We ran r2SCAN+rVV10 on Bi5 Ga1 La8 (I-4, tetragonal) and found that its size of the spin moment per lanthanum atom with spin-orbit interaction included is 0.19 Bohr magnetons and its net spin moment μS from a spin-orbit calculation is 3.57 μB per formula unit. When Ni3Zn2As (R-3m) is calculated with r²SCAN, the calculated VBM–CBM gap is 0.00 eV.